Compound  Space group  Theory  Remark  Result  experiment
LaLuHg2  #225  anisotropic Eliashberg theory in PBEsol  -  superconducting critical temperature T_c (anisotropic Migdal–Eliashberg) 2.3 K  -
ThHfSn  #129  PBEsol with the coupling to phonons  -  Sommerfeld constant γ 7.26 mJ/(mol K²)  -
Tl3OCl  #221  HSE06  -  computed energy gap 0.00 eV  -
AuTeSe  #13  r2SCAN+rVV10  -  E_f -0.06 eV per atom  -
Hf4Zr4N  #156  PBEsol, fully quasi-harmonic  -  mean linear thermal expansion coefficient at room temperature (full QHA, PBEsol) 6.5 ppm/K  -
paraelectric antimony sulfoiodide  -  r2SCAN+rVV10  -  static relative permittivity 120.2  SbSI (phase not stated): static permittivity 2000 (273 K, at 100 kHz)
CaOsBeH6  R3m  PBE  -  density ρ 4.88 g cm⁻³; energy relative to the most stable decomposition products 94 meV/atom; atomization energy per atom 3.32 eV per atom  -
SrGa2ThO6  #146  r2SCAN  without LO-TO splitting  highest Γ-point phonon frequency 725 cm⁻¹  -